r2SCAN+rVV10 run on hydroxyl-terminated wurtzite ZnO(0001) with bridging OH at a surface density of 5.6 nm⁻², Al atom (in C4H10Al; bonded to 2 C, and to 2 O of the surface) of reacted AlEt3 (split into C4H10Al (on O) and C2H5 (on Zn)), areal coverage of 0.92 per square nanometer (remark: the slab has an unscreened polarization field; other products may be lower) finished: length of the shortest aluminum–carbon bond = 1.97 Å, longest Al–C bond length = 2.07 Å, shortest adsorbate–surface Al–O distance = 1.77 Å, longest Al–O bond length to the surface = 1.81 Å, height relative to the topmost heavy atom of the surface before adsorption = 1.4 Å